Simulation summary

When the gallium aluminum oxide Ga3AlO6 (Cm) (uniaxially strained by -1.5% along [001]) is calculated with GFN1-xTB (tight binding), the total energy per atom referenced to zero strain is 1.440 meV/atom and the applied uniaxial stress (σ > 0 for tension) is -2.774 GPa. We ran GGA-PBE on a free-standing 2D crystal of gadolinium yttrium bromide GdYBr6 (in-plane εxx = εyy = -0.5%) and found that its highest spin moment of any atom is 6.767 μB, its total energy per atom referenced to zero strain is 0.244 meV/atom and its mean in-plane 2D stress (positive = tensile) is -0.103 N/m.